[TASK on r2SCAN geometries] Si3Ge (P-4m2) doped with vanadium to 7.5×10²⁰ cm⁻³ (6.25% of the germanium sites), ordered alloy, periodic array of neutral dopants, at the undoped r2SCAN lattice, no spin-orbit coupling (remark: not checked against measurements; the valence band edge is ill-defined): mean energy of the majority-spin V d level in the conduction band (above the valence band edge) = 1.11 eV, bottom of the majority-spin V d level in the conduction band (above the valence band edge) = 0.94 eV, top of the majority-spin V d level in the conduction band (above the valence band edge) = 1.64 eV, filling of the majority-spin V d level in the conduction band = 0.0 %, share on V of the majority-spin V d level in the conduction band = 52 %